Calculated properties

According to MACE-MPA-0 (machine-learned potential), a selenium-on-oxygen substitution (next to 2 Al and 2 Mg) in calcium titanate-type Al₂MgO₄ (1-in-40 replacement) has a substitution energy E_sub of 7.87 eV.
According to GAM, a manganese-on-iron substitution (site 2 of 4) in SnFe₈Hf₃ (space group Cm) (1-in-24 replacement) (remark: doubtful: it includes the strain energy of another functional's geometry) has a substitution energy E_sub of 0.32 eV.
At the PBEsol level, the (101) surface of RuNi4Al5 (space group P4/mmm) (11.4 Å film) shows a D(E) averaged from about 0.2 eV below to about 0.2 eV above EF of 0.564 states/eV per atom.
According to PBEsol, SnFe₂Sr₂BaO₉ (space group P-3m1) (remark: doubtful: the cell and its end members may not have kept one structure) has a mixing energy relative to Sr₃Fe₂SnO₉ and Ba₃Fe₂SnO₉ in the P-3m1 structure of 5.977 meV per atom.
At the LAK level, a neutral titanium-on-bismuth antisite defect in BiTi₄N₂S (space group P-6m2) (32-atom simulation cell, with respect to the elemental phases) (remark: doubtful: it includes the strain energy of another functional's geometry) shows a formation energy E_f of -0.78 eV.
According to LDA, CrAs₂ (space group Pnn2) has a maximum spin magnetic moment on a single atom of 2.090 μ_B.
At the vdW-DF3-opt2 level, a neutral scandium-on-titanium antisite defect in TiCoScSi₂ (space group C2/m) (30-atom simulation cell, with respect to the elemental phases) (remark: doubtful: it includes the strain energy of another functional's geometry) shows a formation energy E_f of -0.18 eV.
According to HSE06, the (110) surface of FeCoPdNi (space group P4mm) (3.6 Å film) has a calculated electronic band gap of 0.00 eV.
According to mBEEF, I substituting for S (site 1 of 2) in Pt2SSe2Te (space group Cm) (1 in 6) (remark: doubtful: it includes the strain energy of another functional's geometry) has a substitution energy E_sub of 0.63 eV.
At the HISS level, the (010) surface of Ba2N2At (space group C2/c) (4.4 Å film) (remark: doubtful: it includes the strain energy of another functional's geometry) shows a specific surface energy of 0.40 J m-2.
At the r2SCAN+rVV10 level, the (001) surface of BaAu2SiSe4 (space group I222) (12.4 Å film) shows an electron affinity χ of 3.76 eV.
At the HISS level, the (111) surface of YbPt3 (space group Pm-3m) (9.3 Å film) shows a D(E) averaged from about 0.2 eV below to about 0.2 eV above EF of 0.867 states/eV per atom.
Experimentally, undoped SiO2 (quartz, P3121) has a band gap of 9.0 eV (approximate). At the HSE06 level, a neutral oxygen-site vacancy (site 1 of 4) in JBW-type SiO₂ (supercell of 36 atoms) shows a calculated largest gap near EF of 6.644 eV and a calculated E_LUMO − E_HOMO of 6.644 eV.
According to r2SCAN+rVV10, a neutral sulfur-on-selenium antisite defect (site 1 of 3) in PtSSe (space group P3m1) (supercell of 36 atoms) has an average displacement of first-nearest-neighbor atoms away from the defect site of -0.035 Å and a largest displacement magnitude among host-lattice atoms of 0.084 Å.
At the HISS level, Al₆NiCuTi₄ (space group P-3m1) shows a magnetic moment per atom of 0.43 μB/atom.
According to PBEsol+U, a titanium-on-bismuth substitution in BiSrO₂Br (space group P2₁/m) (1-in-6 replacement) has a total magnetic moment per cell of 0.999 μ_B and a maximum spin magnetic moment on a single atom of 0.789 μ_B.
At the r²SCAN level, a copper-on-iron substitution in Heusler Co₂FeGe (1-in-8 replacement) (remark: doubtful) shows a spin polarisation near the Fermi level of 22.74 %.
At the HSE03 level, the (11-20) Zn₂HgBeS₄ surface (space group R3m) (film 9.4 angstroms in thickness) shows an electron affinity χ of 3.77 eV.
According to vdW-DF2, the (110) CuCo₂Nb surface (space group Fm-3m) (film 10.2 angstroms in thickness) has a D(E) averaged from about 0.2 eV below to about 0.2 eV above EF of 0.771 states/eV per atom.
At the rev-vdW-DF2 level, VWS₄ (space group Cm) shows a cell volume per atom of 17.3 Å3/atom.
At the HSE06 level, Zn₈Ag₃La₃ (space group C2/m) shows a D(E) averaged from about 0.4 eV below to about 0.4 eV above EF of 0.467 states/eV per atom.
At the PBEsol level, a thin (001)-oriented layer of Bi₃In₂Ca₂ (~10 Å slab cut parallel to {0001} of the hexagonal parent structure, with Ga occupying the outermost In sites) shows an average distance from each atom to its closest neighbor of 3.022 Å, a vertical distance between the top and bottom atoms of 7.662 Å and a minimum distance d_min from a substitution site to any atom in the rest of the slab of 2.948 Å.
According to HSE12s, a neutral Ag-on-Sn antisite in Ag5In2Sn (space group Pmmm) (32-atom cell) (remark: doubtful: the k-mesh, or the interpolation on it, may be too coarse) has a D(E) averaged from about 0.4 eV below to about 0.4 eV above EF of 0.269 states/eV per atom.
At the PBEsol level, the (101) surface of Nb4WSi3 (space group I4/mcm) (11.2 Å film) shows a work function φ of 4.11 eV.
At the HISS level, the (010) InScYN₃ surface (space group Pmmn) (film 9.4 angstroms in thickness) shows an ionization potential (IP) of 4.56 eV.
According to r²SCAN, the (10-11) surface of Ni3Cu2 (space group R-3m) (8.5 Å film) has a magnetic moment per atom of 0.43 μB/atom.
According to r²SCAN, the (10-10) Ag₃Au₂Y₃ surface (space group P-62m) (film 12.8 angstroms in thickness) has an average distance from each atom to its closest neighbor of 2.914 Å, a film thickness measured between the outermost atomic centers of 10.96 Å and a separation of the closest pair of atoms of 2.865 Å.
At the r²SCAN level, NbAlCo2 (space group I-4m2) shows a volumetric mass density of 7.664 g/cm³, an average distance from each atom to its closest neighbor of 2.514 Å, a mean nearest-neighbour (NN) distance of aluminum for a coordination number of 12 of 2.641 Å and a mean nearest-neighbour (NN) distance of cobalt for a coordination number of 12 of 2.641 Å.
At the HISS level, a cadmium-on-tin substitution in SnGa₂Y₅ (space group Fmmm) (1-in-4 replacement) shows a D(E) averaged from about 0.4 eV below to about 0.4 eV above EF of 0.640 states/eV per atom.
According to r2SCAN+D3(BJ), a sheet of TeSe2 (space group C2/m) (4 layers) has a calculated min. direct gap of 1.159 eV.
According to PET-OMat-S (machine-learned potential), a neutral Pd vacancy (site 2 of 3) in MoPd5 (space group Cmmm) (36-atom cell, Mo-rich) has a formation energy E_f of 1.48 eV.
At the PBEsol level, AlKSTe (space group I2₁2₁2₁) shows a calculated electronic band gap of 2.83 eV.